[LDA (VWN)] Al₄FeMn₃ (space group No. 123): calculated band gap = 0.00 eV
[MVS] AlPdCr₄S₈ (space group No. 216), spins up-up-down-down: calculated band gap = 0.00 eV